Simulation summary

* freestanding (-111)-oriented monoclinic Hf0.5Zr0.5O2 (P21/c) thin film with a thickness of 6 cation layers, Hf and Zr in alternate planes, bare, doped with 1 Sr for Hf and 1 O vacancy per 44 Å² cell, dopants in the outermost cation layer: LDA on r2SCAN+rVV10 geometries (remark: not checked against measurements) E_sol (from rock-salt SrO, releasing m-HfO2) -0.965 eV per Sr, Δ(E_vac,near − E_vac,far) on doping (faces near to and far from the dopants) -1.26 eV
* free-standing (001) slab of polar orthorhombic (Pca21) ZrO2 with 6 cation layers, P along [001], 1×2 supercell, 2 each of OH⁻ on the (+) polar surface and H⁺ on the (−) polar surface, Zr-site doping with 1 Sr plus 1 O vacancy per 53 Å² supercell, Sr in cation layer 1 counted from the (+) surface: one-shot HSE06 on r2SCAN+rVV10 orbitals and geometries (remark: not checked against measurements) E_sol (from rock-salt SrO, releasing m-ZrO2) -1.286 eV per Sr